DFT results

Calculations on TaNb2N3 in C2/m (at 10 GPa) with LDA yield a N(E) within ~0.4 eV of E_F of 0.382 states/eV per atom.
With GGA-PBEsol, we obtain for Ti3WNi2Al6 in P2/m a N(E) within ~0.4 eV of E_F of 0.595 states/eV per atom.